Relaxed structures from a DFT study of Ag at the Σ9 (221)[1-10] symmetric tilt grain boundary in fcc Rh

They can include metastable forms and reference structures, such as a clean host or a free molecule. Learned potentials proposed many of the starting structures, and made any amorphous part.

A periodic cell (AgRh151), relaxed in r2SCAN with the first 24 atoms held:
152
Lattice="5.3749 8.0623 0 -5.3749 8.0623 0 0 0 24.6096" pbc="T T T"
Rh 0.672 2.05 0.546
Rh -2.016 10.112 0.546
Rh 0.672 10.112 0.546
Rh 3.359 10.112 0.546
Rh -0.672 4.211 1.101
Rh 2.016 4.21 1.101
Rh -0.672 12.273 1.101
Rh 2.016 12.273 1.101
Rh -2.016 6.545 1.684
Rh 0.672 6.545 1.684
Rh 3.359 6.545 1.684
Rh 0.672 14.607 1.684
Rh -0.672 2.514 22.925
Rh -3.359 10.576 22.925
Rh -0.672 10.576 22.925
Rh 2.016 10.576 22.925
Rh -4.703 8.241 23.508
Rh -2.016 8.241 23.508
Rh 0.672 8.241 23.508
Rh 3.359 8.241 23.508
Rh -3.359 6.081 24.064
Rh -0.672 6.081 24.064
Rh 2.016 6.081 24.064
Rh -0.672 14.143 24.064
Rh -3.361 8.727 2.359
Rh -0.671 8.727 2.358
Rh 2.015 8.727 2.361
Rh 4.702 8.727 2.361
Rh 0.67 2.917 3.009
Rh -2.016 10.979 3.009
Rh 0.672 10.979 3.009
Rh 3.359 10.979 3.009
Rh -3.358 5.165 3.603
Rh -0.674 5.165 3.604
Rh 2.016 5.163 3.604
Rh -0.672 13.226 3.604
Rh -4.705 7.386 4.241
Rh -2.017 7.39 4.243
Rh 0.67 7.386 4.241
Rh 3.358 7.386 4.241
Rh -0.673 1.562 4.898
Rh -3.361 9.625 4.894
Rh -0.672 9.625 4.894
Rh 2.015 9.625 4.897
Rh -2.015 3.821 5.51
Rh 0.671 3.822 5.507
Rh -2.015 11.883 5.512
Rh 0.673 11.884 5.507
Rh -3.362 6.038 6.146
Rh -0.67 6.038 6.146
Rh 2.016 6.043 6.144
Rh -0.673 14.105 6.144
Rh -4.707 8.261 6.778
Rh -2.017 8.257 6.768
Rh 0.673 8.26 6.777
Rh 3.358 8.262 6.779
Rh -0.673 2.457 7.391
Rh -3.36 10.52 7.388
Rh -0.67 10.52 7.388
Rh 2.018 10.519 7.391
Rh -2.015 4.696 8.049
Rh 0.666 4.7 8.04
Rh -2.016 12.759 8.047
Rh 0.678 12.762 8.04
Rh -3.36 6.916 8.682
Rh -0.672 6.916 8.681
Rh 2.018 6.917 8.69
Rh -0.675 14.979 8.69
Rh -2.016 9.147 9.245
Rh 0.679 1.106 9.288
Rh 0.665 9.168 9.287
Rh 3.359 9.168 9.281
Rh -0.674 3.357 9.928
Rh 1.981 3.371 9.889
Rh -0.638 11.434 9.889
Rh 2.017 11.418 9.928
Rh -2.017 5.54 10.626
Rh 0.669 5.537 10.623
Rh 3.358 5.521 10.626
Rh 0.673 13.6 10.623
Rh -3.387 7.84 11.159
Rh -0.645 7.84 11.158
Rh 2.022 7.872 11.189
Rh 4.696 7.871 11.188
Rh 0.632 1.968 11.758
Rh 0.707 10.031 11.757
Rh 3.357 10.039 11.76
Ag -2.018 10.09 11.764
Rh -3.362 6.02 12.857
Rh -0.676 6.021 12.857
Rh 2.007 6.029 12.858
Rh -0.67 14.091 12.858
Rh -2.018 3.86 13.406
Rh 0.673 3.856 13.406
Rh 0.668 11.917 13.407
Rh -2.018 11.973 13.495
Rh -0.677 1.529 13.998
Rh -3.379 9.608 14.045
Rh -0.662 9.609 14.045
Rh 2.012 9.591 13.997
Rh -4.701 7.407 14.675
Rh -2.017 7.412 14.669
Rh 0.666 7.407 14.674
Rh 3.357 7.407 14.676
Rh -3.357 5.154 15.324
Rh -0.676 5.154 15.323
Rh 2.004 5.164 15.335
Rh -0.662 13.226 15.335
Rh 0.664 2.909 15.932
Rh -2.017 10.967 15.932
Rh 0.677 10.97 15.932
Rh 3.358 10.969 15.923
Rh -3.363 8.741 16.566
Rh -0.671 8.74 16.567
Rh 2.016 8.742 16.557
Rh 4.701 8.741 16.557
Rh -2.016 6.501 17.215
Rh 0.67 6.501 17.216
Rh 3.358 6.502 17.218
Rh 0.672 14.564 17.216
Rh -0.676 4.241 17.83
Rh 2.012 4.243 17.836
Rh -0.674 12.305 17.836
Rh 2.013 12.303 17.83
Rh 0.67 2.022 18.466
Rh -2.017 10.086 18.469
Rh 0.67 10.084 18.467
Rh 3.358 10.083 18.463
Rh -3.358 7.867 19.1
Rh -0.674 7.867 19.099
Rh 2.015 7.865 19.096
Rh 4.703 7.865 19.096
Rh -2.018 5.607 19.711
Rh 0.668 5.606 19.711
Rh 3.357 5.604 19.711
Rh 0.672 13.668 19.711
Rh -0.675 3.364 20.369
Rh 2.013 3.364 20.371
Rh -0.674 11.426 20.371
Rh 2.014 11.426 20.369
Rh 0.67 1.138 21.002
Rh -2.017 9.201 21.006
Rh 0.671 9.2 21.002
Rh 3.358 9.2 21
Rh -3.362 6.953 21.601
Rh -0.673 6.953 21.601
Rh 2.014 6.953 21.599
Rh -0.673 15.015 21.599
Rh -2.017 4.701 22.248
Rh 0.67 4.702 22.249
Rh -2.017 12.764 22.248
Rh 0.67 12.764 22.249

A slab (AgRh151, net moment 4.9 μB), relaxed in r2SCAN with the first 24 atoms held:
152
Lattice="5.3749 8.0623 0 -5.3749 8.0623 0 0 0 36.47" pbc="T T F"
Rh -0.674 2.498 16.539
Rh -3.361 10.56 16.539
Rh -0.673 10.56 16.539
Rh 2.014 10.56 16.539
Rh -4.705 8.234 17.149
Rh -2.017 8.234 17.149
Rh 0.67 8.234 17.149
Rh 3.358 8.234 17.149
Rh -3.361 6.07 17.683
Rh -0.674 6.07 17.683
Rh 2.014 6.069 17.683
Rh -0.673 14.132 17.683
Rh 0.67 2.067 18.78
Rh -2.017 10.13 18.78
Rh 0.67 10.13 18.78
Rh 3.358 10.13 18.78
Rh -0.674 4.225 19.342
Rh 2.014 4.225 19.342
Rh -0.673 12.287 19.342
Rh 2.014 12.287 19.342
Rh -2.017 6.571 19.915
Rh 0.67 6.571 19.915
Rh 3.358 6.571 19.915
Rh 0.67 14.633 19.915
Rh -3.365 5.971 6.5
Rh -0.677 5.971 6.5
Rh 2.01 5.971 6.501
Rh -0.677 14.034 6.5
Rh -2.021 3.79 7.075
Rh 0.666 3.79 7.075
Rh -2.021 11.852 7.076
Rh 0.666 11.852 7.076
Rh -0.677 1.584 7.682
Rh -3.365 9.647 7.682
Rh -0.677 9.647 7.682
Rh 2.01 9.647 7.682
Rh -4.706 7.412 8.237
Rh -2.019 7.411 8.236
Rh 0.668 7.411 8.237
Rh 3.356 7.412 8.237
Rh -3.361 5.15 8.933
Rh -0.673 5.15 8.933
Rh 2.014 5.15 8.933
Rh -0.673 13.212 8.933
Rh 0.671 2.882 9.569
Rh -2.016 10.944 9.569
Rh 0.671 10.944 9.569
Rh 3.359 10.944 9.569
Rh -3.36 8.699 10.166
Rh -0.673 8.699 10.166
Rh 2.015 8.699 10.166
Rh 4.702 8.7 10.166
Rh -2.017 6.474 10.823
Rh 0.67 6.474 10.822
Rh 3.357 6.474 10.822
Rh 0.67 14.536 10.822
Rh -0.675 4.231 11.431
Rh 2.012 4.231 11.431
Rh -0.675 12.294 11.431
Rh 2.013 12.294 11.431
Rh 0.669 2.007 12.081
Rh -2.018 10.069 12.081
Rh 0.669 10.069 12.081
Rh 3.357 10.069 12.081
Rh -3.361 7.854 12.704
Rh -0.674 7.854 12.704
Rh 2.014 7.854 12.703
Rh 4.701 7.854 12.704
Rh -2.018 5.595 13.331
Rh 0.67 5.595 13.331
Rh 3.357 5.595 13.331
Rh 0.67 13.658 13.331
Rh -0.675 3.347 13.989
Rh 2.012 3.348 13.989
Rh -0.675 11.41 13.989
Rh 2.012 11.41 13.989
Rh 0.669 1.122 14.62
Rh -2.018 9.184 14.62
Rh 0.669 9.184 14.62
Rh 3.356 9.184 14.62
Rh -3.363 6.948 15.224
Rh -0.675 6.948 15.224
Rh 2.012 6.948 15.224
Rh -0.675 15.01 15.224
Rh -2.019 4.691 15.861
Rh 0.669 4.691 15.861
Rh -2.019 12.753 15.862
Rh 0.669 12.753 15.861
Rh -3.362 8.754 20.608
Rh -0.675 8.754 20.609
Rh 2.012 8.753 20.606
Rh 4.7 8.753 20.606
Rh 0.668 2.943 21.25
Rh -2.019 11.007 21.251
Rh 0.669 11.006 21.25
Rh 3.356 11.006 21.25
Rh -3.36 5.191 21.848
Rh -0.676 5.191 21.849
Rh 2.014 5.188 21.846
Rh -0.676 13.25 21.846
Rh -4.707 7.409 22.479
Rh -2.019 7.417 22.497
Rh 0.669 7.41 22.479
Rh 3.356 7.41 22.476
Rh -0.674 1.591 23.14
Rh -3.363 9.657 23.141
Rh -0.673 9.658 23.141
Rh 2.014 9.653 23.14
Rh -2.018 3.853 23.762
Rh 0.668 3.853 23.759
Rh -2.017 11.913 23.768
Rh 0.671 11.916 23.759
Rh -3.367 6.064 24.395
Rh -0.67 6.065 24.395
Rh 2.013 6.069 24.383
Rh -0.676 14.131 24.383
Rh -4.705 8.292 25.04
Rh -2.018 8.292 25.037
Rh 0.667 8.293 25.039
Rh 3.356 8.29 25.036
Rh -0.674 2.472 25.644
Rh 2.014 10.534 25.644
Rh -3.359 10.534 25.651
Rh -0.675 10.534 25.651
Rh -2.017 4.702 26.306
Rh 0.668 4.699 26.293
Rh -2.017 12.76 26.3
Rh 0.673 12.761 26.293
Rh -3.357 6.949 26.906
Rh -0.675 6.95 26.907
Rh 2.015 6.939 26.896
Rh -0.673 15.001 26.895
Rh 0.676 1.151 27.541
Rh 0.665 9.214 27.541
Rh 3.357 9.206 27.523
Rh -2.017 9.219 27.559
Rh -0.673 3.418 28.218
Rh 1.997 3.413 28.212
Rh -0.661 11.475 28.211
Rh 2.012 11.48 28.218
Rh 0.665 5.649 28.79
Rh 3.355 5.63 28.78
Rh -2.02 5.658 28.793
Rh 0.668 13.712 28.789
Rh -3.381 7.847 29.388
Rh -0.661 7.848 29.389
Rh 2.012 7.833 29.389
Rh 4.694 7.832 29.389
Rh 0.589 1.968 29.963
Rh 0.744 10.032 29.963
Rh 3.354 10.025 29.951
Ag -2.021 10.155 30.272

A slab (AgRh152, net moment 6.2 μB), relaxed in r2SCAN with the first 24 atoms held:
153
Lattice="5.3749 8.0623 0 -5.3749 8.0623 0 0 0 36.47" pbc="T T F"
Rh -0.674 2.498 16.539
Rh -3.361 10.56 16.539
Rh -0.673 10.56 16.539
Rh 2.014 10.56 16.539
Rh -4.705 8.234 17.149
Rh -2.017 8.234 17.149
Rh 0.67 8.234 17.149
Rh 3.358 8.234 17.149
Rh -3.361 6.07 17.683
Rh -0.674 6.07 17.683
Rh 2.014 6.069 17.683
Rh -0.673 14.132 17.683
Rh 0.67 2.067 18.78
Rh -2.017 10.13 18.78
Rh 0.67 10.13 18.78
Rh 3.358 10.13 18.78
Rh -0.674 4.225 19.342
Rh 2.014 4.225 19.342
Rh -0.673 12.287 19.342
Rh 2.014 12.287 19.342
Rh -2.017 6.571 19.915
Rh 0.67 6.571 19.915
Rh 3.358 6.571 19.915
Rh 0.67 14.633 19.915
Rh -3.365 5.971 6.501
Rh -0.677 5.971 6.501
Rh 2.01 5.971 6.501
Rh -0.677 14.033 6.501
Rh -2.021 3.79 7.076
Rh 0.666 3.79 7.076
Rh -2.021 11.852 7.076
Rh 0.666 11.852 7.076
Rh -0.677 1.584 7.683
Rh -3.365 9.647 7.683
Rh -0.677 9.647 7.683
Rh 2.01 9.647 7.683
Rh -4.706 7.411 8.237
Rh -2.019 7.411 8.237
Rh 0.669 7.411 8.237
Rh 3.356 7.411 8.237
Rh -3.36 5.15 8.934
Rh -0.673 5.15 8.934
Rh 2.014 5.15 8.934
Rh -0.673 13.212 8.934
Rh 0.671 2.882 9.569
Rh -2.016 10.944 9.569
Rh 0.671 10.944 9.569
Rh 3.359 10.944 9.569
Rh -3.36 8.699 10.166
Rh -0.673 8.699 10.166
Rh 2.015 8.699 10.166
Rh 4.702 8.699 10.166
Rh -2.017 6.474 10.823
Rh 0.67 6.474 10.823
Rh 3.357 6.474 10.823
Rh 0.67 14.536 10.823
Rh -0.675 4.231 11.431
Rh 2.013 4.231 11.431
Rh -0.675 12.294 11.431
Rh 2.013 12.294 11.431
Rh 0.669 2.007 12.082
Rh -2.018 10.069 12.082
Rh 0.669 10.069 12.082
Rh 3.357 10.069 12.082
Rh -3.361 7.854 12.704
Rh -0.673 7.854 12.704
Rh 2.014 7.854 12.704
Rh 4.701 7.854 12.704
Rh -2.018 5.595 13.331
Rh 0.67 5.595 13.331
Rh 3.357 5.595 13.331
Rh 0.67 13.658 13.331
Rh -0.675 3.347 13.989
Rh 2.012 3.348 13.989
Rh -0.675 11.41 13.989
Rh 2.012 11.41 13.989
Rh 0.669 1.122 14.62
Rh -2.018 9.185 14.62
Rh 0.669 9.184 14.62
Rh 3.357 9.184 14.62
Rh -3.362 6.948 15.224
Rh -0.675 6.948 15.224
Rh 2.013 6.948 15.224
Rh -0.675 15.011 15.224
Rh -2.019 4.691 15.861
Rh 0.668 4.691 15.861
Rh -2.018 12.754 15.862
Rh 0.669 12.753 15.861
Rh -3.362 8.753 20.604
Rh -0.675 8.754 20.608
Rh 2.013 8.754 20.608
Rh 4.7 8.754 20.608
Rh 0.669 2.944 21.253
Rh -2.019 11.006 21.253
Rh 0.669 11.007 21.252
Rh 3.356 11.007 21.252
Rh -3.362 5.19 21.848
Rh -0.675 5.189 21.848
Rh 2.013 5.189 21.847
Rh -0.675 13.252 21.848
Rh -4.706 7.414 22.482
Rh -2.019 7.414 22.482
Rh 0.669 7.411 22.48
Rh 3.355 7.411 22.48
Rh -0.676 1.593 23.142
Rh -3.361 9.657 23.139
Rh -0.672 9.656 23.142
Rh 2.014 9.655 23.142
Rh -2.018 3.855 23.765
Rh 0.669 3.853 23.763
Rh -2.016 11.916 23.763
Rh 0.671 11.917 23.765
Rh -3.362 6.07 24.385
Rh -0.676 6.071 24.387
Rh 2.013 6.07 24.387
Rh -0.673 14.133 24.387
Rh -4.704 8.296 25.034
Rh -2.021 8.296 25.034
Rh 0.668 8.293 25.041
Rh 3.357 8.293 25.041
Rh 2.014 10.536 25.649
Rh -0.675 2.475 25.651
Rh -3.361 10.538 25.657
Rh -0.672 10.538 25.651
Rh -2.017 4.701 26.304
Rh 0.668 4.704 26.298
Rh -2.014 12.766 26.298
Rh 0.671 12.763 26.304
Rh -3.36 6.943 26.902
Rh -0.672 6.943 26.903
Rh 2.015 6.941 26.907
Rh -0.673 15.005 26.903
Rh 0.666 1.14 27.533
Rh -2.011 9.203 27.533
Rh 0.675 9.207 27.54
Rh 3.354 9.207 27.539
Rh -0.679 3.407 28.233
Rh 2.012 3.388 28.179
Rh -0.67 11.47 28.233
Rh 2.013 11.474 28.232
Rh -2.022 5.649 28.79
Rh 0.65 5.655 28.794
Rh 3.373 5.654 28.796
Rh 0.669 13.711 28.79
Rh 2.01 7.848 29.407
Rh -3.364 7.863 29.399
Rh -0.683 7.857 29.398
Rh 4.704 7.857 29.396
Rh 0.653 1.97 29.992
Rh -2.008 10.033 29.992
Rh 0.668 10.036 29.971
Rh 3.353 10.035 29.971
Ag 2.008 4.296 30.783

A slab (AgRh151, net moment 5.4 μB), relaxed in r2SCAN with the first 24 atoms held:
152
Lattice="5.3749 8.0623 0 -5.3749 8.0623 0 0 0 36.47" pbc="T T F"
Rh -0.674 2.498 16.539
Rh -3.361 10.56 16.539
Rh -0.673 10.56 16.539
Rh 2.014 10.56 16.539
Rh -4.705 8.234 17.149
Rh -2.017 8.234 17.149
Rh 0.67 8.234 17.149
Rh 3.358 8.234 17.149
Rh -3.361 6.07 17.683
Rh -0.674 6.07 17.683
Rh 2.014 6.069 17.683
Rh -0.673 14.132 17.683
Rh 0.67 2.067 18.78
Rh -2.017 10.13 18.78
Rh 0.67 10.13 18.78
Rh 3.358 10.13 18.78
Rh -0.674 4.225 19.342
Rh 2.014 4.225 19.342
Rh -0.673 12.287 19.342
Rh 2.014 12.287 19.342
Rh -2.017 6.571 19.915
Rh 0.67 6.571 19.915
Rh 3.358 6.571 19.915
Rh 0.67 14.633 19.915
Rh -3.365 5.971 6.501
Rh -0.677 5.971 6.5
Rh 2.01 5.971 6.5
Rh -0.677 14.033 6.501
Rh -2.021 3.79 7.076
Rh 0.666 3.79 7.076
Rh -2.021 11.852 7.076
Rh 0.666 11.852 7.076
Rh -0.677 1.584 7.682
Rh -3.365 9.646 7.682
Rh -0.677 9.646 7.682
Rh 2.01 9.646 7.682
Rh -4.706 7.411 8.237
Rh -2.019 7.411 8.237
Rh 0.669 7.411 8.237
Rh 3.356 7.411 8.237
Rh -3.36 5.15 8.934
Rh -0.673 5.15 8.934
Rh 2.014 5.15 8.934
Rh -0.673 13.212 8.934
Rh 0.671 2.881 9.569
Rh -2.016 10.944 9.569
Rh 0.671 10.944 9.569
Rh 3.359 10.944 9.569
Rh -3.36 8.699 10.166
Rh -0.673 8.699 10.166
Rh 2.015 8.699 10.166
Rh 4.702 8.699 10.166
Rh -2.017 6.474 10.823
Rh 0.67 6.474 10.823
Rh 3.357 6.474 10.823
Rh 0.67 14.536 10.823
Rh -0.675 4.231 11.431
Rh 2.013 4.231 11.431
Rh -0.675 12.293 11.431
Rh 2.012 12.293 11.431
Rh 0.669 2.007 12.081
Rh -2.018 10.069 12.081
Rh 0.669 10.069 12.081
Rh 3.357 10.069 12.081
Rh -3.361 7.854 12.704
Rh -0.673 7.854 12.704
Rh 2.014 7.854 12.704
Rh 4.701 7.854 12.704
Rh -2.018 5.595 13.331
Rh 0.67 5.595 13.331
Rh 3.357 5.595 13.331
Rh 0.67 13.658 13.331
Rh -0.675 3.347 13.989
Rh 2.012 3.347 13.989
Rh -0.675 11.41 13.989
Rh 2.012 11.41 13.989
Rh 0.669 1.122 14.62
Rh -2.018 9.184 14.62
Rh 0.669 9.184 14.62
Rh 3.356 9.184 14.62
Rh -3.363 6.948 15.224
Rh -0.675 6.948 15.224
Rh 2.013 6.948 15.224
Rh -0.675 15.01 15.224
Rh -2.019 4.691 15.861
Rh 0.669 4.691 15.861
Rh -2.019 12.753 15.861
Rh 0.669 12.753 15.861
Rh -3.362 8.754 20.605
Rh -0.675 8.752 20.606
Rh 2.013 8.754 20.605
Rh 4.7 8.754 20.608
Rh 0.668 2.943 21.249
Rh 3.357 11.005 21.25
Rh -2.019 11.005 21.251
Rh 0.669 11.005 21.252
Rh -3.362 5.187 21.847
Rh -0.674 5.188 21.846
Rh 2.013 5.187 21.847
Rh -0.675 13.247 21.861
Rh -4.706 7.41 22.477
Rh -2.02 7.409 22.477
Rh 0.67 7.409 22.477
Rh 3.356 7.41 22.478
Rh -0.674 1.588 23.145
Rh -3.363 9.651 23.137
Rh -0.674 9.652 23.137
Rh 2.015 9.651 23.138
Rh -2.015 3.853 23.762
Rh 0.668 3.853 23.762
Rh -2.023 11.908 23.772
Rh 0.677 11.908 23.771
Rh -3.365 6.071 24.384
Rh -0.674 6.07 24.383
Rh 2.015 6.071 24.384
Rh -0.674 14.132 24.385
Rh -4.708 8.292 25.046
Rh -2.02 8.29 25.038
Rh 0.671 8.29 25.038
Rh 3.358 8.292 25.045
Rh -0.674 2.469 25.645
Rh -3.36 10.535 25.64
Rh -0.674 10.532 25.647
Rh 2.013 10.536 25.64
Rh -2.016 4.702 26.293
Rh 0.671 4.702 26.293
Rh -2.011 12.769 26.295
Rh 0.667 12.769 26.295
Rh -3.371 6.945 26.905
Rh -0.673 6.945 26.895
Rh 2.025 6.945 26.906
Rh -0.673 15.02 26.942
Rh -2.022 9.215 27.528
Rh 0.676 9.216 27.527
Rh 0.656 1.14 27.555
Rh 3.371 9.203 27.555
Rh -0.675 3.395 28.214
Rh 2.013 3.415 28.22
Rh -0.675 11.483 28.218
Rh 2.012 11.477 28.219
Rh -2.014 5.638 28.785
Rh 0.659 5.637 28.785
Rh 3.306 5.606 28.777
Rh 0.713 13.668 28.778
Rh -3.324 7.856 29.386
Rh -0.677 7.852 29.392
Rh 1.967 7.856 29.387
Ag 4.697 7.701 29.829
Rh 0.679 2.002 29.956
Rh -2.02 10.044 29.959
Rh 0.667 10.043 29.959
Rh 3.342 10.065 29.956

A slab (AgRh151, net moment 8.8 μB), relaxed in r2SCAN with the first 24 atoms held:
152
Lattice="5.3749 8.0623 0 -5.3749 8.0623 0 0 0 36.47" pbc="T T F"
Rh -0.674 2.498 16.539
Rh -3.361 10.56 16.539
Rh -0.673 10.56 16.539
Rh 2.014 10.56 16.539
Rh -4.705 8.234 17.149
Rh -2.017 8.234 17.149
Rh 0.67 8.234 17.149
Rh 3.358 8.234 17.149
Rh -3.361 6.07 17.683
Rh -0.674 6.07 17.683
Rh 2.014 6.069 17.683
Rh -0.673 14.132 17.683
Rh 0.67 2.067 18.78
Rh -2.017 10.13 18.78
Rh 0.67 10.13 18.78
Rh 3.358 10.13 18.78
Rh -0.674 4.225 19.342
Rh 2.014 4.225 19.342
Rh -0.673 12.287 19.342
Rh 2.014 12.287 19.342
Rh -2.017 6.571 19.915
Rh 0.67 6.571 19.915
Rh 3.358 6.571 19.915
Rh 0.67 14.633 19.915
Rh -3.365 5.971 6.501
Rh -0.677 5.971 6.501
Rh 2.01 5.971 6.501
Rh -0.677 14.033 6.501
Rh -2.021 3.79 7.076
Rh 0.666 3.79 7.076
Rh -2.021 11.852 7.076
Rh 0.666 11.852 7.076
Rh -0.677 1.584 7.682
Rh -3.365 9.647 7.682
Rh -0.677 9.647 7.682
Rh 2.01 9.647 7.682
Rh -4.706 7.411 8.237
Rh -2.019 7.411 8.237
Rh 0.668 7.411 8.237
Rh 3.356 7.411 8.237
Rh -3.361 5.15 8.934
Rh -0.673 5.15 8.934
Rh 2.014 5.15 8.934
Rh -0.673 13.212 8.934
Rh 0.671 2.881 9.569
Rh -2.016 10.944 9.569
Rh 0.671 10.944 9.569
Rh 3.359 10.944 9.569
Rh -3.36 8.699 10.166
Rh -0.673 8.699 10.166
Rh 2.014 8.699 10.166
Rh 4.702 8.699 10.166
Rh -2.017 6.474 10.823
Rh 0.67 6.474 10.823
Rh 3.357 6.474 10.822
Rh 0.67 14.536 10.823
Rh -0.675 4.231 11.431
Rh 2.013 4.231 11.431
Rh -0.675 12.294 11.431
Rh 2.012 12.294 11.431
Rh 0.669 2.007 12.082
Rh -2.018 10.069 12.081
Rh 0.669 10.069 12.081
Rh 3.357 10.069 12.081
Rh -3.361 7.854 12.704
Rh -0.674 7.854 12.704
Rh 2.014 7.854 12.704
Rh 4.701 7.854 12.704
Rh -2.018 5.595 13.331
Rh 0.67 5.595 13.331
Rh 3.357 5.595 13.331
Rh 0.67 13.658 13.331
Rh -0.675 3.347 13.989
Rh 2.012 3.347 13.989
Rh -0.675 11.41 13.989
Rh 2.012 11.41 13.989
Rh 0.669 1.122 14.62
Rh -2.019 9.185 14.62
Rh 0.669 9.184 14.62
Rh 3.356 9.184 14.62
Rh -3.362 6.948 15.224
Rh -0.675 6.948 15.224
Rh 2.012 6.948 15.224
Rh -0.675 15.01 15.224
Rh -2.019 4.691 15.861
Rh 0.668 4.691 15.861
Rh -2.019 12.753 15.861
Rh 0.669 12.753 15.861
Rh -3.363 8.754 20.606
Rh -0.675 8.755 20.607
Rh 2.014 8.753 20.606
Rh 4.698 8.753 20.606
Rh 3.356 11.007 21.249
Rh 0.668 2.942 21.251
Rh -2.019 11.004 21.266
Rh 0.669 11.004 21.251
Rh -3.363 5.188 21.846
Rh -0.674 5.188 21.847
Rh 2.013 5.188 21.847
Rh -0.675 13.251 21.847
Rh -4.708 7.409 22.476
Rh -2.019 7.408 22.475
Rh 0.67 7.409 22.476
Rh 3.356 7.408 22.485
Rh -0.677 1.591 23.138
Rh -3.368 9.645 23.145
Rh -0.668 9.645 23.145
Rh 2.017 9.654 23.139
Rh -2.017 3.855 23.761
Rh 0.67 3.855 23.763
Rh -2.017 11.913 23.762
Rh 0.671 11.918 23.763
Rh -3.363 6.071 24.384
Rh -0.674 6.071 24.385
Rh 2.015 6.069 24.394
Rh -0.676 14.131 24.394
Rh -4.708 8.291 25.032
Rh -2.018 8.292 25.037
Rh 0.67 8.292 25.032
Rh 3.356 8.289 25.044
Rh -0.675 2.476 25.642
Rh -3.359 10.539 25.639
Rh -0.674 10.54 25.64
Rh 2.015 10.538 25.642
Rh -2.017 4.704 26.295
Rh 0.678 4.707 26.304
Rh -2.018 12.775 26.313
Rh 0.662 12.771 26.304
Rh 2.027 6.933 26.93
Rh -3.366 6.95 26.897
Rh -0.666 6.951 26.896
Rh -0.687 14.995 26.93
Rh 0.668 1.15 27.526
Rh -2.016 9.213 27.524
Rh 0.674 9.212 27.526
Rh 3.358 9.201 27.538
Rh -0.678 3.408 28.226
Rh 1.992 3.394 28.197
Rh -0.656 11.456 28.2
Rh 2.015 11.471 28.225
Rh 0.612 5.641 28.784
Rh -2.021 5.653 28.789
Rh 0.72 13.704 28.785
Ag 3.354 5.517 29.25
Rh -3.365 7.865 29.392
Rh -0.675 7.864 29.392
Rh 1.99 7.895 29.41
Rh 4.719 7.895 29.408
Rh -2.021 10.062 29.949
Rh 0.671 1.982 29.975
Rh 0.663 10.045 29.975
Rh 3.354 10.047 29.978
